Simulation summary

crystal, case, theory, remark, isotropic ⁶⁷Zn hyperfine coupling a [MHz], axial ⁶⁷Zn hyperfine coupling b (A∥ = a + 2b) [MHz]
O1 Zn1, "osmium on the zinc site, charge +3, spin 1/2, about Cs symmetry, nucleus: Zn with 4 O at 1.95 to 2.08 Å, 3.43 Å from the atom with the most spin", r2SCAN on HSE06 geometries, the isotropic part lacks core polarization, 9.12, 0.97